Simulation summary

(101)-oriented Ti₃Cu₂ surface in I4/mmm, tetragonal, 12.0 Å film by PET-OMat-S (machine-learned potential) => specific surface energy 2.05 J m⁻²
(112̄0)-oriented CuIrS₂ surface in R3̄m, rhombohedral, 7.1 Å film by PET-OMat-S (machine-learned potential) => specific surface energy 0.88 J m⁻²
(101̄0)-oriented Mg₄Rh₂Ag₃ surface in P3̄m1, trigonal, 3.8 Å film by DFT (PBEsol) => specific surface energy 1.35 J m⁻²
(110)-oriented MnP-type iridium monosilicide surface in Pnma, orthorhombic, 9.8 Å film by HSE06 hybrid DFT (remark: doubtful: it includes the strain energy of another functional's geometry) => specific surface energy 2.29 J m⁻²
Zr4N3 in I4/mmm, (100) surface, 11.4 Å film by r2SCAN+D3(BJ) => specific surface energy 1.93 J m⁻²
(101̄0)-oriented La₃RhNi₂Sn₃ surface in P6̄2m, hexagonal, 12.8 Å film by BEEF-vdW (remark: doubtful: it includes the strain energy of another functional's geometry) => specific surface energy 1.11 J m⁻²
(110)-oriented Sc₄ZrAg surface in P4/mmm, tetragonal, 9.0 Å film by PET-OMat-S (machine-learned potential) => specific surface energy 0.99 J m⁻²
CdZn4S5 in Imm2, (100) surface, 5.8 Å film by HSE06 hybrid DFT => specific surface energy 0.48 J m⁻²
(111)-oriented L12 DyAl₃ surface, 4.9 Å film by SevenNet-l3i5 (machine-learned potential) => specific surface energy 1.02 J m⁻²
(111)-oriented L12 TiRh₃ surface, 6.6 Å film by HSEsol (remark: doubtful: it includes the strain energy of another functional's geometry) => specific surface energy 2.64 J m⁻²
(001)-oriented PdAg₂ surface in Pnma, orthorhombic, 4.5 Å film by r2SCAN meta-GGA => specific surface energy 1.17 J m⁻²
Mg2AuSn in P4/mmm, (110) surface, 11.5 Å film by r2SCAN+rVV10 (remark: doubtful: it includes the strain energy of another functional's geometry) => specific surface energy 0.90 J m⁻²